Within r2SCAN, an O atom (bonded to 1 In, 1 Ga and 2 Zn at 1.90 to 2.22 Å) in InGaZnO<sub>4</sub> in a low-density amorphous state at 4.75 g/cm³ (quenched structure 3, no defects) (remark: such values missed their lab check; a learned potential made the glass) is found to have a NQCC C_Q for ¹⁷O of 1.99 MHz and an electric field gradient asymmetry parameter of 0.45.
A C atom (bonded to H, O and 2 C) of gaseous isopropanol (iPrOH) (isolated molecule) was studied in RPBE ΔSCF on r²SCAN+rVV10 geometries, where its C 1s photoelectron peak position on a vacuum-referenced binding-energy scale calibrated with one experimental line equals 292.17 eV and its XPS chemical shift of C 1s vs. C bonded to 4 H in CH<sub>4</sub>(g) equals 1.33 eV.
Within PBEsol on HSE06 geometries, a Ge–vacancy defect pair (Ge<sub>Ga</sub>–V<sub>Ga</sub>) in beta-gallium oxide (charge -1, spin 1/2, on the Ga site with 4 O at a mean 1.84 Å and the Ga site with 4 O at a mean 1.84 Å, about Cs symmetry, nucleus: Ga with 4 O at 1.83 to 1.87 Å, 4.14 Å from the atom with the most spin, mean of 2 alike) (remark: this charge is never the stable one; the isotropic part lacks core polarization) is found to have a ⁶⁹Ga isotropic hyperfine coupling of -13.4 MHz and a dipolar hyperfine coupling T(⁶⁹Ga) (A∥ = A<sub>iso</sub> + 2T) of 1.00 MHz.
Within DD-PBE0 on HSE06 geometries, a Si–vacancy defect pair (Si<sub>Zn</sub>–V<sub>Zn</sub>) in zinc oxide (ZnO) (charge +2, spin 1, about Cs symmetry, nucleus: O with 4 Zn at 1.95 to 1.98 Å, 3.03 Å from the atom with the most spin, mean of 2 alike) is found to have a ¹⁷O isotropic hyperfine coupling constant of -1.74 MHz, an anisotropic ¹⁷O hyperfine coupling constant b (A∥ = a + 2b) of -2.92 MHz, a nuclear quadrupole coupling constant of ¹⁷O of -0.62 MHz and a N↑ − N↓ in the atom's Voronoi cell of 0.031 electrons.
Substitutional Hf (Hf<sub>C</sub>) in cubic diamond (carbon) (zero net charge) was studied in PBEsol (partly with r²SCAN force constants) + T-matrix and Boltzmann transport (remark: the same calculation in r2SCAN missed its lab check; from a small supercell, whose images affect the defect strongly), where its defect concentration for a 10% reduction in lattice thermal conductivity at room temperature equals 8.2e+17 per cm³ and its defect concentration for a 50% reduction in lattice thermal conductivity at room temperature equals 1.2e+19 per cm³.
Within ωB97M-V/SMD//B3LYP-D4, the first transition state for Ga–N bond cleavage in Ga(OH)<sub>2</sub>(H<sub>2</sub>O)-NH<sub>2</sub> (GaN cluster model) by H<sub>3</sub>PO<sub>4</sub> in water (3 further explicit waters, etchant at 1 mol/L, a path on which the metal first binds the new group; at this point: Ga-O forms and 2 H transfers) is found to have a Wiberg bond index of the Ga–N bond to the leaving group of 0.46, an IAO atomic charge at the Ga centre of 1.34 e, an IAO charge q(N) of the leaving atom of -0.77 e and a WBI of the forming Ga–O bond of 0.15.
Within PW6B95-D3(BJ)//ωB97X-D3(BJ), the gas-phase reaction Si(CH3)2(N(CH3)2)2 + SiF(OSiH3)3 → SiF(CH3)2(N(CH3)2) + Si(OSiH3)3(N(CH3)2) (second reactant: a molecular model of a fluoride; surface modeled: silica) (remark: not checked against measurements) is found to have a ΔH<sub>r</sub>(T = 298 K) of -16.4 kJ mol⁻¹.
rubidium lanthanum niobium oxide (Rb<sub>2</sub>LaNb<sub>2</sub>O<sub>7</sub>) [Cmcm, orthorhombic] (r2SCAN-relaxed structure, c < b < a) was studied in r²SCAN + spin-orbit coupling, where its G/A (ballistic) across (001) equals 0.199 ×10¹⁵ S/m², its G/A (ballistic) across (100) equals 0.00157 ×10¹⁵ S/m², its G/A (ballistic) across (010) equals 0.192 ×10¹⁵ S/m², its G/A (ballistic) across (110) equals 0.186 ×10¹⁵ S/m², its G/A (ballistic) across (101) equals 0.193 ×10¹⁵ S/m² and its G/A (ballistic) across (011) equals 0.191 ×10¹⁵ S/m².